r2SCAN meta-GGA gives an orthorhombic Ga2Fe6B(011) slab (space group Pnnm) a vacuum work function of 4.62 eV. r2SCAN meta-GGA gives the (103) surface of ThCr2Si2-type SrCo2Si2 (space group I4/mmm) (no spin) a vacuum work function of 3.49 eV. r2SCAN meta-GGA predicts that a B2 RuV(210) slab (space group Pm-3m) has a vacuum work function of 4.19 eV. r2SCAN meta-GGA gives a hexagonal V3La3Ca2O13(0001) slab (space group P63/m) a vacuum work function of 2.76 eV. DFT (PBEsol) gives the (100) surface of UOs3B (space group Pm-3m) a vacuum work function of 4.03 eV. r2SCAN meta-GGA gives the (11-20) surface of ZrTiMn3Si (space group P63mc) a vacuum work function of 3.84 eV. r2SCAN meta-GGA gives a cubic PtSrH3(211) slab (space group Pm-3m) a vacuum work function of 2.90 eV. r2SCAN meta-GGA gives an orthorhombic CoCrThYSi4(102) slab (space group Pmmn) a vacuum work function of 3.29 eV. r2SCAN meta-GGA predicts that a rhombohedral AuZn2TlO4(10-17) slab (space group R-3m) has a vacuum work function of 5.17 eV. DFT (PBEsol) predicts that the (011) surface of Co2Rh (space group Pnma) has a vacuum work function of 4.67 eV. r2SCAN meta-GGA gives an orthorhombic Au4MgCs2(102) slab (space group Pnma) a vacuum work function of 2.42 eV. r2SCAN meta-GGA gives a tetragonal Al8Mn4Y(001) slab (space group I4/mmm) a vacuum work function of 3.59 eV.